Crystal	Symmetry	System	Functional	Remark	Density of electronic states g(E) within roughly 0.2 eV on either side of the Fermi level [states/eV per atom]	Spin polarisation near the Fermi level [%]	Largest atomic spin magnetic moment [μB]
RhNi4(110) surface	I4/mmm	5.4 Å film	HSE12s	doubtful: the run may have ended in a false, metastable or unconverged electronic or spin state	0.267	-5.96	1.585